First-principles data

With r2SCAN, we obtain for BaOs2P2 (#139) a mean Bader charge (Ba) of 1.35 e, a mean Bader charge (Os) of -0.21 e and a mean Bader charge (P) of -0.46 e.

Calculations on Ra3Y2Cu2PtO10 (#12) with r2SCAN+U yield a mean Bader charge (Ra) of 1.61 e, a mean Bader charge (Y) of 2.20 e, a mean Bader charge (Cu) of 1.05 e, a mean Bader charge (Pt) of 1.45 e and a mean Bader charge (O) of -1.28 e.

Calculations on AgAlTeSe (#9) with r2SCAN+rVV10 yield a mean Bader charge (Ag) of 0.25 e, a mean Bader charge (Al) of 2.12 e, a mean Bader charge (Te) of -1.09 e and a mean Bader charge (Se) of -1.28 e.

With r2SCAN, we obtain for Ti2CoPdCu2Al2 (#115) a mean Bader charge (Ti) of 1.38 e, a mean Bader charge (Co) of -1.55 e, a mean Bader charge (Pd) of -1.90 e, a mean Bader charge (Cu) of -1.04 e and a mean Bader charge (Al) of 1.39 e.